At the DFT (r2SCAN) level, SrLa<sub>3</sub>Cu<sub>2</sub>N<sub>4</sub> (Amm2) shows a D<sub>calc</sub> of 6.51 g cm⁻³, an energy above the lowest-energy combination of other phases of 18 meV/atom, an atomisation energy per atom of 5.12 eV/atom and a total density of states (TDOS) at E<sub>F</sub> of 0.21 per eV per atom.
At the DFT (r2SCAN) level, AlTeI (Pnma) shows a mean atomic volume of 37.5 A^3/atom.
According to r²SCAN+rVV10, Pr<sub>2</sub>SeS<sub>2</sub> (I-42d) has a ΔE<sub>f</sub> of -2.31 eV/atom.
According to DFT (r2SCAN), Ba<sub>2</sub>BiAlO<sub>6</sub> (P-3m1) has a K<sub>0</sub> of 131 GPa.
According to DFT (r2SCAN), Mg3SnMo6O16 (R-3m) has a ΔE<sub>f</sub> of -2.22 eV/atom.
According to DFT (r2SCAN), Bi<sub>14</sub>WO<sub>24</sub> (P1) has a D<sub>calc</sub> of 8.70 g cm⁻³, an energy above the lowest-energy combination of other phases of 5 meV/atom and an atomisation energy per atom of 4.18 eV/atom.
According to DFT (r2SCAN), Mg2RuRh (I4/mmm) has a D<sub>calc</sub> of 6.94 g cm⁻³, an energy above the lowest-energy combination of other phases of 251 meV/atom, an atomisation energy per atom of 3.86 eV/atom and a total density of states (TDOS) at E<sub>F</sub> of 0.79 per eV per atom.
According to hybrid DFT (HSE06), MnGeN<sub>2</sub> (Pna2<sub>1</sub>) has a mean atomic volume of 11.9 A^3/atom.
According to DFT (r2SCAN), Na<sub>2</sub>Mg<sub>2</sub>NiGa<sub>4</sub>Al<sub>18</sub>Ti<sub>2</sub>O<sub>41</sub> (C2/m) has a shear modulus of elasticity of 91 GPa and a modulus of elasticity in tension of 231 GPa.
At the DFT (r2SCAN) level, CuRu<sub>2</sub>Cl<sub>6</sub> (Cm) (remark: the magnetic order is undecided) shows a maximum local moment m<sub>max</sub> of 0.38 μB, a magnetisation μ<sub>0M</sub> of 0.00 T and an energetic preference for ferromagnetism over the lowest-lying alternative ordering of -1 meV per magnetic atom.
At the hybrid DFT (HSE06) level, Au<sub>3</sub>InO<sub>6</sub> (C2/m) shows a calculated E<sub>g</sub> (direct) of 1.72 eV.
According to DFT (r2SCAN), Sc<sub>12</sub>Ti<sub>12</sub>Ta<sub>8</sub>C<sub>31</sub> (Pm-3m) (remark: the magnetic order is undecided) has a magnetic moment per atom of 0.02 μ_B/atom.
At the RPBE level, a (041)-oriented surface of CoPd (Cmcm) shows an E<sub>surf</sub> of 1.48 J/m^2.
According to DFT (r2SCAN), NiZn<sub>3</sub> (Pm-3m) has a shear modulus of elasticity of 44 GPa and a modulus of elasticity in tension of 120 GPa.
According to DFT (r2SCAN), Sc<sub>2</sub>InHf<sub>2</sub>N<sub>3</sub> (P6<sub>3</sub>/mmc) has a mean atomic volume of 14.0 A^3/atom.
According to DFT (r2SCAN), a (010)-oriented surface of AlRuO<sub>4</sub> (Cmmm) has an electron work function of 6.95 eV.
At the r²SCAN+rVV10 level, Sn<sub>3</sub>O<sub>2</sub>I<sub>2</sub> (Pnma) shows a ΔE<sub>f</sub> of -1.01 eV/atom.
According to hybrid DFT (HSE06), MgBeS<sub>2</sub> (Pna2<sub>1</sub>) has a calculated E<sub>g</sub> (direct) of 5.23 eV.
At the DFT (r2SCAN) level, CrGa<sub>4</sub> (Im-3m) shows a ΔE<sub>f</sub> of -0.10 eV/atom.
At the DFT (r2SCAN) level, Sm<sub>2</sub>Zr<sub>2</sub>O<sub>5</sub>S<sub>2</sub> (I4/mmm) shows a K<sub>0</sub> of 137 GPa.
According to DFT (r2SCAN), Ba<sub>2</sub>BiScO<sub>6</sub> (Fm-3m) has a ΔE<sub>f</sub> of -2.68 eV/atom.
According to r²SCAN+rVV10, Y₆PtCl₁₀ (P1̄) has a D<sub>calc</sub> of 3.87 g cm⁻³, an energy above the lowest-energy combination of other phases of 9 meV/atom and an atomisation energy per atom of 4.95 eV/atom.
At the DFT (r2SCAN) level, Pt<sub>2</sub>ZnGa (P4/mmm) shows a ΔE<sub>f</sub> of -0.59 eV/atom.
At the DFT (r2SCAN) level, Sc<sub>3</sub>Ti<sub>3</sub>N<sub>5</sub> (R3m) shows a calculated band-gap energy of 0.00 eV.
According to the study of a defect in DD-RSH-CAM (with r²SCAN's lattice and size correction), an interstitial H atom (H<sub>i</sub>) in hafnon (HfSiO<sub>4</sub>) has a donor level below the CBM (DD-RSH-CAM) of 3.03 eV, a DD-RSH-CAM acceptor ionisation energy of the defect, measured from the valence band edge of 5.89 eV, a deepest defect level from the nearest band edge (DD-RSH-CAM) of 3.03 eV and a DD-RSH-CAM defect formation energy of the +1 hydrogen interstitial at the valence band edge (relative to gaseous H<sub>2</sub>) of -3.15 eV.
At the band alignment in G0W0 (on r²SCAN's bands) level, a (0001)-oriented surface of corundum-type Mg<sub>4</sub>Ta<sub>2</sub>O<sub>9</sub> (remark: about 1.7 eV more on a face of like energy) shows an E<sub>vac</sub> − E<sub>VBM</sub> (G0W0, lowest-energy surface) of 7.18 eV and an electron affinity χ of the lowest-energy surface from G_0W_0 of 0.23 eV.
At the HSE06+D3 level, Cs<sub>8</sub>Li<sub>5</sub>Cu<sub>3</sub>Te<sub>8</sub> (P222) shows a calculated band-gap energy of 2.17 eV.
According to DFT (PBEsol), Ta<sub>3</sub>AlSi<sub>5</sub> (C2) has a ΔE<sub>f</sub> of -0.54 eV/atom.
As measured, ZnS (P63mc) has a band gap of 3.91 eV (2H, 2 K, gap at Gamma) and a density of 4.09 g/cm³ (wurtzite 2H, X-ray density). At the hybrid DFT (HSE06) level, wurtzite ZnS (P6<sub>3</sub>mc) shows a calculated E<sub>g</sub> (direct) of 3.35 eV, a D<sub>calc</sub> of 4.05 g cm⁻³ and an energy above the lowest-energy combination of other phases of -602 meV/atom.
At the DFT (r2SCAN) level, the (0001) surface of RhZr2N2Se2 (R-3m) shows an E<sub>surf</sub> of 0.70 J/m^2.
According to DFT (r2SCAN), In2Zr6C3S6 (R-3) has a ΔE<sub>f</sub> of -1.31 eV/atom.
According to G₀W₀@r²SCAN (with r²SCAN's spin-orbit coupling added), tetragonal scheelite BiVO<sub>4</sub> has a calculated spin-orbit-corrected G0W0 minimum direct gap of 3.42 eV and a calculated energy difference between the lowest direct and fundamental quasiparticle gaps (G₀W₀ including spin–orbit coupling) of 0.07 eV.